Calculations on NaMnF4 [P21/c, monoclinic] with r2SCAN+U yield a rms displacement along one axis at 298 K (Na) of 0.127 Å, a rms displacement along one axis at 298 K (Mn) of 0.090 Å and a rms displacement along one axis at 298 K (F) of 0.129 Å.
Calculations on ordered Ba2FeW0.5Mo0.5O6 [C2, monoclinic] with r2SCAN+U yield a mean phonon frequency (Ba) of 106 cm-1, a mean phonon frequency (Fe) of 197 cm-1, a mean phonon frequency (W) of 195 cm-1, a mean phonon frequency (Mo) of 269 cm-1 and a mean phonon frequency (O) of 395 cm-1.
Calculations on Ca4GeSe5 [I4, tetragonal] with r2SCAN and r2SCAN+rVV10 yield a static dielectric constant of 25.2.
Calculations on InGa2As3 [Cc, monoclinic] with r2SCAN+rVV10 and r2SCAN yield an electron Frohlich coupling of 0.055, an electron polaron binding of 1.8 meV, an electron polaron mass of 0.040 m_e, a hole Frohlich coupling of 0.171, a hole polaron binding of 5.5 meV and a mean longitudinal polar phonon of 32 meV.
Calculations on p-type carriers in AgAlTeSe [I212121, orthorhombic] with r2SCAN+SOC yield a highest power factor over relaxation time (300 K) of 15 ×10¹⁰ W/(m K² s), a highest power factor over relaxation time (600 K) of 30 ×10¹⁰ W/(m K² s) and a highest power factor over relaxation time (900 K) of 39 ×10¹⁰ W/(m K² s).
With r2SCAN+rVV10, we obtain for Ba4Fe2S4I5 [I4/m, tetragonal] (remark: without LO-TO splitting) a highest zone-center phonon of 401 cm⁻¹.
With HSE06+SOC, we obtain for CsCl-type CsAu [Pm-3m] a undoped carriers of each sign (600 K) of 2.3e+14 per cm³ and a undoped carriers of each sign (900 K) of 1.8e+16 per cm³.
Calculations on ordered Sr0.5Ca0.5Te0.5Se0.5 [R3m, rhombohedral] with r2SCAN+rVV10 and r2SCAN yield a largest longitudinal e of 0.10 C/m², a largest longitudinal d of 1.2 pC/N, a largest shear d of 2.1 pC/N, a size of hydrostatic d of 0.7 pC/N, a largest longitudinal g of 12.8 mV m/N and a largest thickness coupling k2 of 0.1 %.
With r2SCAN and r2SCAN+rVV10, we obtain for Te2SO7 [Pmn21, orthorhombic] a static dielectric constant of 14.8.
Calculations on WTe2 [P-6m2, hexagonal] with r2SCAN+rVV10 (remark: without LO-TO splitting) yield a highest zone-center phonon of 248 cm⁻¹.
Calculations on BaCu2Se2 [I4/mmm, tetragonal] with r2SCAN yield a mean phonon frequency (Ba) of 74 cm-1, a mean phonon frequency (Cu) of 88 cm-1 and a mean phonon frequency (Se) of 135 cm-1.
Calculations on half-Heusler MgCuSb with PBEsol+SOC yield an electron phonon coupling lambda of 0.13, a three lowest branches share of lambda of 60 %, a superconducting temperature of 0.00 K, a superconducting temperature anisotropic of 0.00 K, a Sommerfeld coefficient with phonon enhancement of 1.1 mJ/(K² mol of formula units) and a states of both spins at Fermi level of 0.14 per eV per atom.
With r2SCAN+SOC, we obtain for electron carriers in Ba2As6O11 [P1, triclinic] a Seebeck coefficient at 600 K (doping 1e+18 per cm³) of -736 μV/K, a Seebeck coefficient at 600 K (doping 1e+19 per cm³) of -538 μV/K, a Seebeck coefficient at 600 K (doping 1e+20 per cm³) of -339 μV/K and a Seebeck coefficient at 600 K (doping 1e+21 per cm³) of -133 μV/K.
Calculations on AgCuCo2F8 [Cmmm, orthorhombic] with r2SCAN+U (remark: has imaginary modes; without LO-TO splitting) yield a highest zone-center phonon of 475 cm⁻¹.
Calculations on p-type carriers in K3Y(BO3)2 [Pnnm, orthorhombic] with r2SCAN+SOC yield a Seebeck coefficient at 900 K (doping 1e+18 per cm³) of 746 μV/K, a Seebeck coefficient at 900 K (doping 1e+19 per cm³) of 548 μV/K, a Seebeck coefficient at 900 K (doping 1e+20 per cm³) of 350 μV/K and a Seebeck coefficient at 900 K (doping 1e+21 per cm³) of 158 μV/K.
Calculations on Ca2MnGaO5 [Pnma] (at 600 K) with r2SCAN+U yield a lattice thermal conductivity within one 100 nm grain (a) of 2.3 W/(m K), a lattice thermal conductivity within one 100 nm grain (b) of 1.9 W/(m K) and a lattice thermal conductivity within one 100 nm grain (c) of 2.3 W/(m K).